Simulation summary

Within SevenNet-l3i5 (machine-learned potential), ZnPbSeTe [P3m1] is found to have a heat of formation of -0.43 eV per atom.

Within DFT-r2SCAN, Cr$_{2}$ZrTi$_{2}$CN$_{4}$ [Imm2] is found to have a heat of formation of -1.30 eV per atom.

Within MS2, CdAlAsTe [R3m] (remark: doubtful: it includes the strain energy of another functional's geometry) is found to have a heat of formation of -0.39 eV per atom.

HfTiAg$_{3}$ [P4mm] was studied in DFT-PBEsol, where its heat of formation equals -0.06 eV per atom.